{"compound": "tetragonal MgZnSi2As4", "space_group": "I-4", "system": "[110] axis strained uniaxially by -2.4%", "method": "PW91", "hole effective mass (harmonic mean over directions) [mₑ]": 0.198}
{"compound": "tetragonal Na4SSe", "space_group": "P4/mmm", "system": "+2% (001) biaxial strain", "method": "AM05", "hole effective mass (harmonic mean over directions) [mₑ]": 0.869}
{"compound": "TiSi3O8", "space_group": "P-4m2", "system": "+2% uniaxial strain along [001], other dimensions held", "method": "PBEsol+D3(BJ)-ATM", "remark": "doubtful", "hole effective mass (harmonic mean over directions) [mₑ]": 1.545}
{"compound": "monoclinic WSSe", "space_group": "Cm", "system": "[010] axis strained uniaxially by +3%", "method": "GLLB-SC", "hole effective mass (harmonic mean over directions) [mₑ]": 0.706}
{"compound": "tetragonal Ga2Al2B3As7", "space_group": "I-4m2", "method": "PBE+D3", "hole effective mass (harmonic mean over directions) [mₑ]": 0.193}
{"compound": "SnGeN2", "space_group": "Ima2", "system": "+3.6% shear strain between [001] and [100]", "method": "PBEsol", "hole effective mass (harmonic mean over directions) [mₑ]": 0.582, "total energy per atom referenced to zero strain [meV atom⁻¹]": 2.712, "tangential stress [GPa]": 1.754}
{"compound": "trigonal AsCuS2", "space_group": "P3m1", "method": "SCAN", "hole effective mass (harmonic mean over directions) [mₑ]": 0.358}
{"compound": "Ba2AlTaO6", "space_group": "P4/mmm", "method": "SCAN", "hole effective mass (harmonic mean over directions) [mₑ]": 1.468}
{"compound": "InGa5N6", "space_group": "Cm", "method": "PBEsol", "hole effective mass (harmonic mean over directions) [mₑ]": 0.400}
{"compound": "orthorhombic SnGeSe2", "space_group": "Pmc2_1", "system": "-0.5% (001) biaxial strain", "method": "LDA", "hole effective mass (harmonic mean over directions) [mₑ]": 0.278, "total energy per atom referenced to zero strain [meV atom⁻¹]": 0.362, "mean in-plane stress σ∥ (positive = tensile) [GPa]": -0.493}
{"compound": "AlB3N4", "space_group": "P3m1", "system": "+1% biaxial strain in the (11-20) plane", "method": "GFN1-xTB (tight binding)", "hole effective mass (harmonic mean over directions) [mₑ]": 2.381, "total energy per atom referenced to zero strain [meV atom⁻¹]": 2.846, "mean in-plane stress σ∥ (positive = tensile) [GPa]": 6.195}
{"compound": "cubic Zn4TeSe3", "space_group": "P-43m", "method": "r²SCAN+D3(BJ)", "hole effective mass (harmonic mean over directions) [mₑ]": 0.263, "Voigt–Reuss–Hill shear modulus [GPa]": 29.47, "Young's modulus (Voigt–Reuss–Hill average) [GPa]": 76.58, "stiffness matrix element C11 [GPa]": 88.03, "stiffness matrix element C12 [GPa]": 51.34}
{"compound": "trigonal BaNa2S2", "space_group": "P-3m1", "method": "PBEsol", "hole effective mass (harmonic mean over directions) [mₑ]": 0.959, "Voigt–Reuss–Hill shear modulus [GPa]": 21.23, "Young's modulus (Voigt–Reuss–Hill average) [GPa]": 53.45, "stiffness matrix element C11 [GPa]": 64.39, "stiffness matrix element C12 [GPa]": 22.57}
{"compound": "monoclinic In2GaAlO6", "space_group": "Cm", "method": "PBEsol", "hole effective mass (harmonic mean over directions) [mₑ]": 2.574}
{"compound": "monoclinic MgZnSi2N4", "space_group": "P2_1", "method": "PBEsol", "remark": "doubtful", "hole effective mass (harmonic mean over directions) [mₑ]": 1.290}
{"compound": "tetragonal KMgLuN2", "space_group": "P-4m2", "system": "pressure: 3 GPa", "method": "PBEsol", "remark": "doubtful", "hole effective mass (harmonic mean over directions) [mₑ]": 1.824}
{"compound": "trigonal CdZnSSe", "space_group": "P3m1", "method": "PBEsol", "hole effective mass (harmonic mean over directions) [mₑ]": 0.294}
{"compound": "trigonal ZrSi7C8", "space_group": "P3m1", "method": "GFN1-xTB (tight binding)", "hole effective mass (harmonic mean over directions) [mₑ]": 1.405}
{"compound": "TiSiO4", "space_group": "F-43m", "method": "PBEsol", "remark": "doubtful", "hole effective mass (harmonic mean over directions) [mₑ]": 1.641}
{"compound": "monoclinic SnGe3Si2N8", "space_group": "Pm", "method": "PBE", "remark": "doubtful", "hole effective mass (harmonic mean over directions) [mₑ]": 1.688}
{"compound": "tetragonal ZrO2", "space_group": "P4_2/nmc", "method": "r2SCAN", "remark": "doubtful", "hole effective mass (harmonic mean over directions) [mₑ]": 1.583}
{"compound": "alpha-Ga4GeO8", "space_group": "C2/m", "system": "-2% biaxial strain in the (010) plane", "method": "PBE+D3", "hole effective mass (harmonic mean over directions) [mₑ]": 3.158}
{"compound": "Ga2SeS", "space_group": "P-6m2", "method": "PBE+D3(BJ)", "hole effective mass (harmonic mean over directions) [mₑ]": 0.298}
{"compound": "SnGeSeTe", "space_group": "Pmc21", "system": "-1% biaxial strain in the (100) plane", "method": "rev-vdW-DF2", "remark": "doubtful: the gap is so narrow that the bands may be inverted", "hole effective mass (harmonic mean over directions) [mₑ]": 0.165}